First-principles data

complex formation step C<sub>6</sub>H<sub>15</sub>NO<sub>3</sub> + [Fe(H<sub>2</sub>O)<sub>6</sub>]³⁺ ⇌ [Fe(C<sub>6</sub>H<sub>15</sub>NO<sub>3</sub>)(H<sub>2</sub>O)<sub>5</sub>]³⁺ + H<sub>2</sub>O in aqueous medium, ligand, in any protonation state: triethanolamine by r²SCAN-D4/SMD//B3LYP-D4 with no outer waters (remark: the same calculation in ωB97M-V/SMD missed its lab check; the method's mean absolute error on like measurements is 10.1 log units) -> log10 of the binding constant at 25 °C 22.6
ligand exchange reaction [Pd(C<sub>3</sub>H<sub>4</sub>N<sub>2</sub>)(H<sub>2</sub>O)<sub>3</sub>]²⁺ + C<sub>3</sub>H<sub>4</sub>N<sub>2</sub> → [Pd(C<sub>3</sub>H<sub>4</sub>N<sub>2</sub>)<sub>2</sub>(H<sub>2</sub>O)<sub>2</sub>]²⁺ + H<sub>2</sub>O in water, ligand, in any protonation state: pyrazole by LC-ωPBE-D3(BJ)/SMD//B3LYP-D4 with no outer waters (remark: the same calculation in ωB97M-V/SMD missed its lab check; the method's mean absolute error on like measurements is 10.4 log units) -> log10 of the binding constant at 25 °C 10.6
formation of [Cr(C<sub>2</sub>H<sub>4</sub>NO<sub>2</sub>)<sub>2</sub>(H<sub>2</sub>O)<sub>2</sub>]⁺ from [Cr(C<sub>2</sub>H<sub>4</sub>NO<sub>2</sub>)(H<sub>2</sub>O)<sub>4</sub>]²⁺ and C<sub>2</sub>H<sub>4</sub>NO<sub>2</sub>⁻ with release of 2 H<sub>2</sub>O in aqueous solution, ligand, in any protonation state: glycinate by ωB97M-V/C-PCM//B3LYP-D4 with no outer waters (remark: the same calculation in ωB97M-V/SMD missed its lab check) -> log10 of the binding constant at 25 °C 26.4
ligand exchange reaction [Cd(C<sub>3</sub>H<sub>4</sub>N<sub>2</sub>)(H<sub>2</sub>O)<sub>5</sub>]²⁺ + C<sub>3</sub>H<sub>4</sub>N<sub>2</sub> → [Cd(C<sub>3</sub>H<sub>4</sub>N<sub>2</sub>)<sub>2</sub>(H<sub>2</sub>O)<sub>4</sub>]²⁺ + H<sub>2</sub>O in water, ligand, in any protonation state: imidazole by r²SCAN-D4/SMD//B3LYP-D4 with 12 explicit outer waters (remark: the same calculation in ωB97M-V/SMD missed its lab check; the method's mean absolute error on like measurements is 2.9 log units) -> log10 of the binding constant at 25 °C 0.2